Simulation summary

| compound | case | functional | remark | (+2/0) charge transition level above the VBM of amorphous Si3N4 [eV] | E_c − E(+2/0), amorphous Si3N4 [eV] | (+2/0) charge transition level above the VBM of amorphous SiO2 [eV] | E_c − E(+2/0), amorphous SiO2 [eV] |
|---|---|---|---|---|---|---|---|
| near-interfacial Si_i defect in a SiO2/Si3N4 stack | 1.8 Å into the amorphous SiO2 from interface 1, bonded to 1 N + 2 O + 1 Si at charge +2, bonded to 2 O + 2 Si at charge 0 | HSE06 | one site in one model; includes a wider rearrangement of the stack; the defect moves or rebonds away from this site; not converged with the cell's size; this method missed its lab check | 1.65 | 2.79 | 4.06 | 3.41 |